## Ca3Ni7B2 (R-3m), r2SCAN structure
r2SCAN + Boltzmann transport with a constant relaxation time results
remark: this method missed its lab check on Hall coefficients for a constant mean free path; so anisotropic that a polycrystal's value can lie far from the mean
ordinary low-field Hall coefficient R<sub>H</sub> for B ∥ a at 295 K (negative for electrons): -10.2 ×10⁻¹⁰ m³/C
ordinary Hall resistivity per unit field ρ<sub>H</sub>/B at 295 K for weak B along c (negative for electron-like conduction): 5.72 ×10⁻¹⁰ m³/C
low-field ordinary Hall constant at 295 K, averaged over field directions (positive if hole-like): -4.88 ×10⁻¹⁰ m³/C

## Lu<sub>5</sub>Ir<sub>3</sub> (P6<sub>3</sub>/mcm), cell and coordinates from the r²SCAN meta-GGA
HSE06 + Boltzmann transport with a constant relaxation time results
remark: the same calculation in r2SCAN missed its lab check on Hall coefficients for a constant mean free path; the mean Hall coefficient's sign depends on the scattering that is assumed; may not be converged
ordinary low-field Hall coefficient R<sub>H</sub> for B ∥ a at 295 K (negative for electrons): -0.001 ×10⁻¹⁰ m³/C
ordinary Hall resistivity per unit field ρ<sub>H</sub>/B at 295 K for weak B along c (negative for electron-like conduction): 0.739 ×10⁻¹⁰ m³/C
low-field ordinary Hall constant at 295 K, averaged over field directions (positive if hole-like): 0.246 ×10⁻¹⁰ m³/C

## SrHg2Sn2 (C2/m), r2SCAN structure, axes b < c < a
LAK + Boltzmann transport with a constant relaxation time results
remark: the same calculation in r2SCAN missed its lab check on Hall coefficients for a constant mean free path; a component's sign depends on the scattering that is assumed
low-field ordinary Hall constant at 295 K, averaged over field directions (positive if hole-like): -0.607 ×10⁻¹⁰ m³/C

## SrAuIn (Pnma), relaxed using the r2SCAN functional, b the shortest axis and c the longest
r2SCAN + Boltzmann transport with a constant relaxation time results
remark: this method missed its lab check on Hall coefficients for a constant mean free path; the mean Hall coefficient's sign depends on the scattering that is assumed
ordinary low-field Hall coefficient R<sub>H</sub> for B ∥ a at 295 K (negative for electrons): 8.08 ×10⁻¹⁰ m³/C
weak-field ordinary Hall coefficient at 295 K with the magnetic field along the b axis: -2.64 ×10⁻¹⁰ m³/C
ordinary Hall resistivity per unit field ρ<sub>H</sub>/B at 295 K for weak B along c (negative for electron-like conduction): 4.08 ×10⁻¹⁰ m³/C
low-field ordinary Hall constant at 295 K, averaged over field directions (positive if hole-like): 3.17 ×10⁻¹⁰ m³/C

## SrCu2Ga (R-3m), r2SCAN structure
r2SCAN + Boltzmann transport with a constant relaxation time results
remark: this method missed its lab check on Hall coefficients for a constant mean free path; the mean Hall coefficient's sign depends on the scattering that is assumed; so anisotropic that a polycrystal's value can lie far from the mean
ordinary low-field Hall coefficient R<sub>H</sub> for B ∥ a at 295 K (negative for electrons): 0.077 ×10⁻¹⁰ m³/C
ordinary Hall resistivity per unit field ρ<sub>H</sub>/B at 295 K for weak B along c (negative for electron-like conduction): 1.40 ×10⁻¹⁰ m³/C
low-field ordinary Hall constant at 295 K, averaged over field directions (positive if hole-like): 0.517 ×10⁻¹⁰ m³/C

## BaPdGe3 (I4mm), r2SCAN structure
PBEsol + Boltzmann transport with a constant relaxation time results
remark: the same calculation in r2SCAN missed its lab check on Hall coefficients for a constant mean free path; the mean Hall coefficient's sign depends on the scattering that is assumed
ordinary low-field Hall coefficient R<sub>H</sub> for B ∥ a at 295 K (negative for electrons): 1.95 ×10⁻¹⁰ m³/C
ordinary Hall resistivity per unit field ρ<sub>H</sub>/B at 295 K for weak B along c (negative for electron-like conduction): 3.22 ×10⁻¹⁰ m³/C
low-field ordinary Hall constant at 295 K, averaged over field directions (positive if hole-like): 2.37 ×10⁻¹⁰ m³/C

## orthorhombic AuTe₂Cl (Cmcm), crystal structure from r2SCAN, cell edges a, c, b in order of increasing length
r2SCAN + Boltzmann transport with a constant relaxation time results
remark: this method missed its lab check on Hall coefficients for a constant mean free path; without dispersion, so weakly bound layers or chains may lie too far apart; its Fermi surface is small, so slight doping could change this greatly; a component's sign depends on the scattering that is assumed; so anisotropic that a polycrystal's value can lie far from the mean; numerically unsure, as it hardly conducts in one direction
ordinary low-field Hall coefficient R<sub>H</sub> for B ∥ a at 295 K (negative for electrons): -334 ×10⁻¹⁰ m³/C
weak-field ordinary Hall coefficient at 295 K with the magnetic field along the b axis: 222 ×10⁻¹⁰ m³/C
ordinary Hall resistivity per unit field ρ<sub>H</sub>/B at 295 K for weak B along c (negative for electron-like conduction): 40.7 ×10⁻¹⁰ m³/C
low-field ordinary Hall constant at 295 K, averaged over field directions (positive if hole-like): -23.7 ×10⁻¹⁰ m³/C

## NiSb<sub>3</sub> (Im-3), cell and coordinates from the r²SCAN meta-GGA
HSE06 + Boltzmann transport with a constant relaxation time results
remark: the same calculation in r2SCAN missed its lab check on Hall coefficients for a constant mean free path
weak-field ordinary Hall coefficient at 295 K: -4.02 ×10⁻¹⁰ m³/C

## SrAu2Si2 (I4/mmm), r2SCAN structure
PBEsol + Boltzmann transport with a constant mean free path results
remark: the same calculation in r2SCAN missed its lab check
ordinary low-field Hall coefficient R<sub>H</sub> for B ∥ a at 295 K (negative for electrons): 0.562 ×10⁻¹⁰ m³/C
ordinary Hall resistivity per unit field ρ<sub>H</sub>/B at 295 K for weak B along c (negative for electron-like conduction): -1.43 ×10⁻¹⁰ m³/C
low-field ordinary Hall constant at 295 K, averaged over field directions (positive if hole-like): -0.103 ×10⁻¹⁰ m³/C

## Sm-type Li, cell and coordinates from the r²SCAN meta-GGA
r2SCAN + Boltzmann transport with a constant mean free path results
remark: this method missed its lab check
ordinary low-field Hall coefficient R<sub>H</sub> for B ∥ a at 295 K (negative for electrons): -1.16 ×10⁻¹⁰ m³/C
ordinary Hall resistivity per unit field ρ<sub>H</sub>/B at 295 K for weak B along c (negative for electron-like conduction): -0.857 ×10⁻¹⁰ m³/C
low-field ordinary Hall constant at 295 K, averaged over field directions (positive if hole-like): -1.06 ×10⁻¹⁰ m³/C

## Y<sub>3</sub>Cu<sub>4</sub>Sn<sub>4</sub> (Immm), r2SCAN-optimized geometry with lattice parameters a < b < c
r2SCAN + SOC + Boltzmann transport with a constant mean free path results
remark: the same calculation in r2SCAN missed its lab check; so anisotropic that a polycrystal's value can lie far from the mean
ordinary low-field Hall coefficient R<sub>H</sub> for B ∥ a at 295 K (negative for electrons): 6.62 ×10⁻¹⁰ m³/C
weak-field ordinary Hall coefficient at 295 K with the magnetic field along the b axis: 10.9 ×10⁻¹⁰ m³/C
ordinary Hall resistivity per unit field ρ<sub>H</sub>/B at 295 K for weak B along c (negative for electron-like conduction): 15.4 ×10⁻¹⁰ m³/C
low-field ordinary Hall constant at 295 K, averaged over field directions (positive if hole-like): 10.9 ×10⁻¹⁰ m³/C

## ScPtGa (Pnma), relaxed using the r2SCAN functional, b the shortest axis and c the longest
HSE06 + Boltzmann transport with a constant relaxation time results
remark: the same calculation in r2SCAN missed its lab check on Hall coefficients for a constant mean free path; a component's sign depends on the scattering that is assumed; so anisotropic that a polycrystal's value can lie far from the mean
ordinary low-field Hall coefficient R<sub>H</sub> for B ∥ a at 295 K (negative for electrons): 5.94 ×10⁻¹⁰ m³/C
weak-field ordinary Hall coefficient at 295 K with the magnetic field along the b axis: 1.98 ×10⁻¹⁰ m³/C
ordinary Hall resistivity per unit field ρ<sub>H</sub>/B at 295 K for weak B along c (negative for electron-like conduction): 1.46 ×10⁻¹⁰ m³/C
low-field ordinary Hall constant at 295 K, averaged over field directions (positive if hole-like): 3.13 ×10⁻¹⁰ m³/C

## La<sub>3</sub>Pt<sub>3</sub>Bi<sub>4</sub> (I-43d), cell and coordinates from the r²SCAN meta-GGA
LAK + Boltzmann transport with a constant mean free path results
remark: the same calculation in r2SCAN missed its lab check; without dispersion, so weakly bound layers or chains may lie too far apart
weak-field ordinary Hall coefficient at 295 K: -2.91 ×10⁻¹⁰ m³/C

## Pt<sub>9</sub>Cu<sub>3</sub>B<sub>5</sub> (P-62m), cell and coordinates from the r²SCAN meta-GGA
HSE06 + Boltzmann transport with a constant mean free path results
remark: the same calculation in r2SCAN missed its lab check; the mean Hall coefficient's sign depends on the scattering that is assumed; so anisotropic that a polycrystal's value can lie far from the mean
ordinary low-field Hall coefficient R<sub>H</sub> for B ∥ a at 295 K (negative for electrons): -7.48 ×10⁻¹⁰ m³/C
ordinary Hall resistivity per unit field ρ<sub>H</sub>/B at 295 K for weak B along c (negative for electron-like conduction): 9.48 ×10⁻¹⁰ m³/C
low-field ordinary Hall constant at 295 K, averaged over field directions (positive if hole-like): -1.82 ×10⁻¹⁰ m³/C

## KRh<sub>2</sub>As<sub>2</sub> (I4/mmm), cell and coordinates from the r²SCAN meta-GGA
r2SCAN + SOC + Boltzmann transport with a constant relaxation time results
remark: the same calculation in r2SCAN missed its lab check on Hall coefficients for a constant mean free path; so anisotropic that a polycrystal's value can lie far from the mean
ordinary low-field Hall coefficient R<sub>H</sub> for B ∥ a at 295 K (negative for electrons): -0.416 ×10⁻¹⁰ m³/C
ordinary Hall resistivity per unit field ρ<sub>H</sub>/B at 295 K for weak B along c (negative for electron-like conduction): -5.71 ×10⁻¹⁰ m³/C
low-field ordinary Hall constant at 295 K, averaged over field directions (positive if hole-like): -2.18 ×10⁻¹⁰ m³/C

## YNiGe<sub>3</sub> (Cmmm), at the r2SCAN equilibrium geometry, lattice constants ordered a < c < b
r2SCAN + Boltzmann transport with a constant mean free path results
remark: this method missed its lab check; a component's sign depends on the scattering that is assumed; the bands' parts of the mean Hall coefficient nearly cancel, so unequal scattering could change even its sign; so anisotropic that a polycrystal's value can lie far from the mean
ordinary low-field Hall coefficient R<sub>H</sub> for B ∥ a at 295 K (negative for electrons): -0.062 ×10⁻¹⁰ m³/C
weak-field ordinary Hall coefficient at 295 K with the magnetic field along the b axis: 4.84 ×10⁻¹⁰ m³/C
ordinary Hall resistivity per unit field ρ<sub>H</sub>/B at 295 K for weak B along c (negative for electron-like conduction): -3.26 ×10⁻¹⁰ m³/C
low-field ordinary Hall constant at 295 K, averaged over field directions (positive if hole-like): 0.506 ×10⁻¹⁰ m³/C

## V<sub>3</sub>CP (Cmcm), at the r2SCAN equilibrium geometry, lattice constants ordered a < c < b
LAK + Boltzmann transport with a constant mean free path results
remark: the same calculation in r2SCAN missed its lab check; so anisotropic that a polycrystal's value can lie far from the mean
ordinary low-field Hall coefficient R<sub>H</sub> for B ∥ a at 295 K (negative for electrons): -4.53 ×10⁻¹⁰ m³/C
weak-field ordinary Hall coefficient at 295 K with the magnetic field along the b axis: -1.23 ×10⁻¹⁰ m³/C
ordinary Hall resistivity per unit field ρ<sub>H</sub>/B at 295 K for weak B along c (negative for electron-like conduction): -0.523 ×10⁻¹⁰ m³/C
low-field ordinary Hall constant at 295 K, averaged over field directions (positive if hole-like): -2.09 ×10⁻¹⁰ m³/C

## LaPd<sub>2</sub>Ga (Pnma), r2SCAN-relaxed structure, c < b < a
r2SCAN + SOC + Boltzmann transport with a constant relaxation time results
remark: the same calculation in r2SCAN missed its lab check on Hall coefficients for a constant mean free path; a component's sign depends on the scattering that is assumed
ordinary low-field Hall coefficient R<sub>H</sub> for B ∥ a at 295 K (negative for electrons): 7.25 ×10⁻¹⁰ m³/C
weak-field ordinary Hall coefficient at 295 K with the magnetic field along the b axis: 1.48 ×10⁻¹⁰ m³/C
ordinary Hall resistivity per unit field ρ<sub>H</sub>/B at 295 K for weak B along c (negative for electron-like conduction): 5.15 ×10⁻¹⁰ m³/C
low-field ordinary Hall constant at 295 K, averaged over field directions (positive if hole-like): 4.63 ×10⁻¹⁰ m³/C

## Ta<sub>2</sub>Si (I4/mcm), cell and coordinates from the r²SCAN meta-GGA
r2SCAN + Boltzmann transport with a constant relaxation time results
remark: this method missed its lab check on Hall coefficients for a constant mean free path
ordinary low-field Hall coefficient R<sub>H</sub> for B ∥ a at 295 K (negative for electrons): -3.17 ×10⁻¹⁰ m³/C
ordinary Hall resistivity per unit field ρ<sub>H</sub>/B at 295 K for weak B along c (negative for electron-like conduction): -9.68 ×10⁻¹⁰ m³/C
low-field ordinary Hall constant at 295 K, averaged over field directions (positive if hole-like): -5.34 ×10⁻¹⁰ m³/C

## KRh<sub>2</sub>P<sub>2</sub> (I4/mmm), cell and coordinates from the r²SCAN meta-GGA
r2SCAN + Boltzmann transport with a constant mean free path results
remark: this method missed its lab check; a component's sign depends on the scattering that is assumed; so anisotropic that a polycrystal's value can lie far from the mean
ordinary low-field Hall coefficient R<sub>H</sub> for B ∥ a at 295 K (negative for electrons): -4.84 ×10⁻¹⁰ m³/C
ordinary Hall resistivity per unit field ρ<sub>H</sub>/B at 295 K for weak B along c (negative for electron-like conduction): -7.28 ×10⁻¹⁰ m³/C
low-field ordinary Hall constant at 295 K, averaged over field directions (positive if hole-like): -5.66 ×10⁻¹⁰ m³/C

## Nb<sub>2</sub>CS MAX phase, cell and coordinates from the r²SCAN meta-GGA
PBEsol + Boltzmann transport with a constant mean free path results
remark: the same calculation in r2SCAN missed its lab check; a component's sign depends on the scattering that is assumed; so anisotropic that a polycrystal's value can lie far from the mean
ordinary low-field Hall coefficient R<sub>H</sub> for B ∥ a at 295 K (negative for electrons): 0.530 ×10⁻¹⁰ m³/C
ordinary Hall resistivity per unit field ρ<sub>H</sub>/B at 295 K for weak B along c (negative for electron-like conduction): -0.100 ×10⁻¹⁰ m³/C
low-field ordinary Hall constant at 295 K, averaged over field directions (positive if hole-like): 0.320 ×10⁻¹⁰ m³/C

## PtHg2 (P4/mmm), r2SCAN structure
LAK + Boltzmann transport with a constant relaxation time results
remark: the same calculation in r2SCAN missed its lab check on Hall coefficients for a constant mean free path; the lattice has imaginary phonons at 295 K in one or more functionals; the mean Hall coefficient's sign depends on the scattering that is assumed
ordinary low-field Hall coefficient R<sub>H</sub> for B ∥ a at 295 K (negative for electrons): -1.20 ×10⁻¹⁰ m³/C
ordinary Hall resistivity per unit field ρ<sub>H</sub>/B at 295 K for weak B along c (negative for electron-like conduction): 0.223 ×10⁻¹⁰ m³/C
low-field ordinary Hall constant at 295 K, averaged over field directions (positive if hole-like): -0.722 ×10⁻¹⁰ m³/C

## Pd<sub>3</sub>TlH (Pm-3m), cell and coordinates from the r²SCAN meta-GGA
LAK + Boltzmann transport with a constant relaxation time results
remark: the same calculation in r2SCAN missed its lab check on Hall coefficients for a constant mean free path; the mean Hall coefficient's sign depends on the scattering that is assumed
weak-field ordinary Hall coefficient at 295 K: -7.57 ×10⁻¹⁰ m³/C

## Cs<sub>5</sub>Hg<sub>19</sub> (I4/m), cell and coordinates from the r²SCAN meta-GGA
HSE06 + Boltzmann transport with a constant mean free path results
remark: the same calculation in r2SCAN missed its lab check
ordinary low-field Hall coefficient R<sub>H</sub> for B ∥ a at 295 K (negative for electrons): -36.7 ×10⁻¹⁰ m³/C
ordinary Hall resistivity per unit field ρ<sub>H</sub>/B at 295 K for weak B along c (negative for electron-like conduction): -22.5 ×10⁻¹⁰ m³/C
low-field ordinary Hall constant at 295 K, averaged over field directions (positive if hole-like): -32.0 ×10⁻¹⁰ m³/C

## NaSnS2 (R-3m), r2SCAN structure
LAK + Boltzmann transport with a constant relaxation time results
remark: the same calculation in r2SCAN missed its lab check on Hall coefficients for a constant mean free path; the lattice has imaginary phonons at 295 K in one or more functionals; a component's sign depends on the scattering that is assumed; so anisotropic that a polycrystal's value can lie far from the mean
ordinary low-field Hall coefficient R<sub>H</sub> for B ∥ a at 295 K (negative for electrons): -3.80 ×10⁻¹⁰ m³/C
ordinary Hall resistivity per unit field ρ<sub>H</sub>/B at 295 K for weak B along c (negative for electron-like conduction): -6.58 ×10⁻¹⁰ m³/C
low-field ordinary Hall constant at 295 K, averaged over field directions (positive if hole-like): -4.72 ×10⁻¹⁰ m³/C

## cubic YSn<sub>3</sub>, cell and coordinates from the r²SCAN meta-GGA
LAK + Boltzmann transport with a constant relaxation time results
remark: the same calculation in r2SCAN missed its lab check on Hall coefficients for a constant mean free path; the mean Hall coefficient's sign depends on the scattering that is assumed
weak-field ordinary Hall coefficient at 295 K: -0.448 ×10⁻¹⁰ m³/C

## Rh3P2 (P-4m2), r2SCAN structure
r2SCAN + Boltzmann transport with a constant relaxation time results
remark: this method missed its lab check on Hall coefficients for a constant mean free path; the lattice has imaginary phonons at 295 K in one or more functionals
ordinary low-field Hall coefficient R<sub>H</sub> for B ∥ a at 295 K (negative for electrons): 0.608 ×10⁻¹⁰ m³/C
ordinary Hall resistivity per unit field ρ<sub>H</sub>/B at 295 K for weak B along c (negative for electron-like conduction): -1.00 ×10⁻¹⁰ m³/C
low-field ordinary Hall constant at 295 K, averaged over field directions (positive if hole-like): 0.070 ×10⁻¹⁰ m³/C

## C40 NbGe<sub>2</sub>, cell and coordinates from the r²SCAN meta-GGA
r2SCAN + SOC + Boltzmann transport with a constant mean free path results
remark: the same calculation in r2SCAN missed its lab check
ordinary low-field Hall coefficient R<sub>H</sub> for B ∥ a at 295 K (negative for electrons): 3.05 ×10⁻¹⁰ m³/C
ordinary Hall resistivity per unit field ρ<sub>H</sub>/B at 295 K for weak B along c (negative for electron-like conduction): 1.68 ×10⁻¹⁰ m³/C
low-field ordinary Hall constant at 295 K, averaged over field directions (positive if hole-like): 2.59 ×10⁻¹⁰ m³/C

## Ca2Ag7 (Cmcm), r2SCAN structure, axes b < a < c
HSE06 + Boltzmann transport with a constant relaxation time results
remark: the same calculation in r2SCAN missed its lab check on Hall coefficients for a constant mean free path
ordinary low-field Hall coefficient R<sub>H</sub> for B ∥ a at 295 K (negative for electrons): 2.31 ×10⁻¹⁰ m³/C
weak-field ordinary Hall coefficient at 295 K with the magnetic field along the b axis: 1.15 ×10⁻¹⁰ m³/C
ordinary Hall resistivity per unit field ρ<sub>H</sub>/B at 295 K for weak B along c (negative for electron-like conduction): 3.95 ×10⁻¹⁰ m³/C
low-field ordinary Hall constant at 295 K, averaged over field directions (positive if hole-like): 2.47 ×10⁻¹⁰ m³/C

## NbRh<sub>3</sub> (P6<sub>3</sub>/mmc), cell and coordinates from the r²SCAN meta-GGA
PBEsol + Boltzmann transport with a constant mean free path results
remark: the same calculation in r2SCAN missed its lab check; may not be converged
ordinary low-field Hall coefficient R<sub>H</sub> for B ∥ a at 295 K (negative for electrons): 0.588 ×10⁻¹⁰ m³/C
ordinary Hall resistivity per unit field ρ<sub>H</sub>/B at 295 K for weak B along c (negative for electron-like conduction): 2.88 ×10⁻¹⁰ m³/C
low-field ordinary Hall constant at 295 K, averaged over field directions (positive if hole-like): 1.35 ×10⁻¹⁰ m³/C

## TaNi2TeSe (Pnma), r2SCAN structure, axes b < a < c
LAK + Boltzmann transport with a constant mean free path results
remark: the same calculation in r2SCAN missed its lab check; without dispersion, so weakly bound layers or chains may lie too far apart; a component's sign depends on the scattering that is assumed; so anisotropic that a polycrystal's value can lie far from the mean; numerically unsure, as it hardly conducts in one direction
ordinary low-field Hall coefficient R<sub>H</sub> for B ∥ a at 295 K (negative for electrons): 5.00 ×10⁻¹⁰ m³/C
weak-field ordinary Hall coefficient at 295 K with the magnetic field along the b axis: 0.447 ×10⁻¹⁰ m³/C
ordinary Hall resistivity per unit field ρ<sub>H</sub>/B at 295 K for weak B along c (negative for electron-like conduction): 5.69 ×10⁻¹⁰ m³/C
low-field ordinary Hall constant at 295 K, averaged over field directions (positive if hole-like): 3.71 ×10⁻¹⁰ m³/C

## ThSi2-type YSi2 (I41/amd), r2SCAN structure
r2SCAN + Boltzmann transport with a constant mean free path results
remark: this method missed its lab check
ordinary low-field Hall coefficient R<sub>H</sub> for B ∥ a at 295 K (negative for electrons): -0.847 ×10⁻¹⁰ m³/C
ordinary Hall resistivity per unit field ρ<sub>H</sub>/B at 295 K for weak B along c (negative for electron-like conduction): -4.61 ×10⁻¹⁰ m³/C
low-field ordinary Hall constant at 295 K, averaged over field directions (positive if hole-like): -2.10 ×10⁻¹⁰ m³/C